DFT results

formula, system, method, remark, E − [0.5 E(rutile TiO2) + 0.5 E(rutile SnO2)] [meV per formula unit]
a (100) superlattice of rutile TiO2 and SnO2, "3 and 3 cation planes in turn, stress-free", DFT (PBEsol), not checked against measurements, 69.8